Simulation summary

Formula  Space group  Case  Method  Remark  Result
diamond-cubic Ge  Fd-3m  Na_i, 1E20 defects/cc, defect charge +1, free-carrier scattering off  PBEsol (partly with r²SCAN force constants) + T-matrix and Boltzmann transport  the same calculation in r2SCAN missed its lab check on dopants that give free carriers; the host's gap nearly or wholly closes in this functional  lattice thermal conductivity at 300 K (with only the defect's force-constant change, as if it had no mass) 40.5 W/(m K)
diamond cubic Si  Fd-3m  Te on Si's site, charge +1, 1 unpaired electron, no free-carrier scattering  PBEsol (partly with r²SCAN force constants) + T-matrix and Boltzmann transport  the same calculation in r2SCAN missed its lab check on dopants that give free carriers; leaves out scattering by the defect's spin or reorientation; from a small supercell, whose images affect the defect strongly; sensitive to a small gap between the defect's levels  lattice thermal conductivity at 300 K (1e17 defects/cm³) 130 W/(m K); lattice thermal conductivity at 300 K (1e18 defects/cm³) 124 W/(m K); lattice thermal conductivity at 300 K (1e19 defects/cm³) 101 W/(m K); lattice thermal conductivity at 300 K (1e20 defects/cm³) 53.7 W/(m K)